Computed values

DD-RSH-CAM gives Ag at the Be position in wurtzite beryllium monoxide (P6₃mc) (remark: this method missed its lab check on levels) a spectral width of the emission at room temperature (e⁻ capture, initial q = 0) of 0.85 eV.